First-principles data

* [Ir(C2H3O2)(H2O)5]²⁺(aq), octahedral, singlet, ligand bound by 1 carboxyl O; ligand, in any protonation state: acetate: B3LYP-D4/C-PCM with 12 explicit outer waters avg. d(Ir–O_carboxyl) 2.050 Å, average iridium–water bond length 2.069 Å, number of solute–outer water hydrogen bonds with the solute as donor 9, n_HB accepted from outer-shell waters 3